| Formula | System | Method | Remark | Impurity–vacancy binding energy with a neighboring V_Ru (positive values mean attraction) [eV] | Vacancy-mediated migration barrier into an adjacent Ru vacancy [eV] |
|---|---|---|---|---|---|
| Au_Ru substitutional defect in amorphous Ru70Ta30 | mean over sites | PBEsol on r2SCAN geometries | not checked against measurements; a learned potential made the glass; only 2 sites gave a value; sites were chosen for an easy hop of the host's atom | 0.30 | 0.17 |